At the r2SCAN+rVV10 level, the (11$\bar{2}$0) surface of rhombohedral Pt$_{3}$Te$_{8}$ (R$\bar{3}$, No. 148) shows a surface energy of 0.49 J/m².